1. Ca2FeSbO6 in P21/m: PBE+U net magnetization 0.00 μB per atom
2. Ni3Pt2Co3 in P-4m2, No. 115, +1.6% (001) biaxial strain: EAM (force field) energy relative to the unstrained structure 2.653 meV atom⁻¹, ⟨σ∥⟩ (tension positive) 2.185 GPa
3. NiPtK4H4 in P4/mmm, No. 123, -3% [110] uniaxial strain, lateral dimensions fixed: B3LYP calculated VBM–CBM gap 1.24 eV
4. Pb2CGe in P3m1, No. 156, pressurized to 1 GPa: rev-vdW-DF2 near-Fermi-level density of states (DOS, window half-width ≈ 0.4 eV) 0.382 states/eV per atom